Computed values

crystal	space group	method	magnetic moment [μB per atom]
trigonal Ir2BaRa6Te2	P-3m1	r2SCAN+rVV10	0.00